Simulation summary

r²SCAN+rVV10 run on amorphous SiO2 with 4.1 OH per nm², reaction O-[C3H9Si]* + AlHMe2 → O-AlHMe* + [C3H9Si]Me (AlHMe2 = hydridodimethylaluminium) at a full inhibitor layer of (dimethylamino)trimethylsilane (bound by SiMe3(NMe2) + H* → SiC3H9* + C2H7N; 2.8 per nm²), 1.45 nm² cell (remark: one patch of a glass that a learned potential made; the slab has a lower form) finished: length of the reacting Si–C bond in the transition-state structure = 2.35 Å, length of the reacting Al–O bond in the transition-state structure = 1.80 Å, length of the reacting Si–O bond in the transition-state structure = 2.02 Å, length of the reacting Al–C bond in the transition-state structure = 2.05 Å